{"formula": "excess Zn atom in non-crystalline La₂O₃", "case": "charge state q = +1, lowest-energy site per supercell, averaged over supercells", "xc": "r2SCAN", "remark": "this method missed its lab check; a learned potential made the glass; charge or spin leaves the guest in some cells", "separation of the zinc atom from its closest neighbor [Å]": 1.95}